Simulation summary

When La2YSc intermetallic (R3m) is calculated with r2SCAN+SOC (remark: doubtful: it includes the strain energy of another functional's geometry), the ΔH_f is 0.07 eV/atom.
We ran r2SCAN meta-GGA on cesium iron fluoride (Cs7Fe4F15) (P21/c) and found that its ΔH_f is -2.73 eV/atom.
When RuAgF6 (P-31c) is calculated with SevenNet-0 (machine-learned potential), the ΔH_f is -1.56 eV/atom.
When D019 Ti3Al is calculated with HSE06 hybrid DFT, the ΔH_f is -0.30 eV/atom. Experiment gives it a formation enthalpy of -0.26222 eV/atom (from fcc Al and alpha-Ti).
We ran optB88-vdW on CaIn2SnBi2 (Pmc21) (remark: doubtful: it includes the strain energy of another functional's geometry) and found that its ΔH_f is -0.20 eV/atom.
When BiSb3Se8 (P1) is calculated with MS-PBEl (remark: doubtful: it includes the strain energy of another functional's geometry), the ΔH_f is -0.17 eV/atom.
We ran SevenNet-0 (machine-learned potential) on manganese aluminum silicide (Mn2Al3Si2) (Cm) and found that its ΔH_f is -0.33 eV/atom.
When MnFe3PtNi3 intermetallic (Imm2) is calculated with HSE06 hybrid DFT (remark: doubtful: it includes the strain energy of another functional's geometry), the ΔH_f is -0.30 eV/atom.
We ran HSE06 hybrid DFT on MgPtIn4 (I4/mcm) (remark: doubtful: it includes the strain energy of another functional's geometry) and found that its ΔH_f is -0.38 eV/atom.
We ran PET-MAD-S 1.6 (machine-learned potential) on MoIr4Rh2Ga intermetallic (P4/mmm) and found that its ΔH_f is -0.32 eV/atom.
When TaMn2Co3 intermetallic (Cmmm) is calculated with MACE-MPA-0 (machine-learned potential), the ΔH_f is -0.12 eV/atom.
When a two-dimensional crystal of niobium sulfide (NbS2) (R3m) (1 layer) is calculated with rVV10, the ΔH_f is -1.04 eV/atom.
When Sc3SiSe (P21/m) is calculated with optB86b-vdW (remark: doubtful: it includes the strain energy of another functional's geometry), the ΔH_f is -0.99 eV/atom.
We ran GGA-PBEsol on AuAgIn intermetallic (I4mm) and found that its ΔH_f is -0.06 eV/atom.
When Cu10AlZn3Ga2 intermetallic (Amm2) is calculated with GGA-PBEsol, the ΔH_f is -0.12 eV/atom.
When Y4Co2In3Ga intermetallic (Cm) is calculated with GGA-PBEsol, the ΔH_f is -0.44 eV/atom.
We ran PET-OMat-S+D3(BJ) (machine-learned potential) on barium copper bismuth telluride (BaCuBiTe3) (P21/m) and found that its ΔH_f is -0.66 eV/atom.
When Hf2TiSnS6Se2 (Cm) is calculated with rev-vdW-DF2, the ΔH_f is -1.22 eV/atom.
We ran DFT-LDA on YInO3 (P63cm) (remark: doubtful: it includes the strain energy of another functional's geometry) and found that its ΔH_f is -2.93 eV/atom.
We ran DFT-LDA on TaNbRu3Co3 intermetallic (P-4m2) (remark: doubtful: it includes the strain energy of another functional's geometry) and found that its ΔH_f is -0.20 eV/atom.
When Ba2CaNi3Sn3Ge6 (Fmm2) is calculated with rMS-RPBEl (remark: doubtful: it includes the strain energy of another functional's geometry), the ΔH_f is -0.43 eV/atom.
We ran r2SCAN+D3(BJ) on Al2InGaSe2S2 (Cm) and found that its ΔH_f is -0.78 eV/atom.
When Cs2H2SSe (P-1) is calculated with AM05 (remark: doubtful: it includes the strain energy of another functional's geometry), the ΔH_f is -0.89 eV/atom.
We ran GGA-PBEsol on Mg2Zn4Se4TeS (Cm) and found that its ΔH_f is -0.79 eV/atom.